Q: What does MACE-MPA-0 (machine-learned potential) give for ZrNi6Al (#123) (under 8 GPa)?
A: The volume is 12 Å³ per atom.

Q: What does DFT-r2SCAN give for BaLaCd2Zn2 (P-3m1)?
A: The volume is 28 Å³ per atom.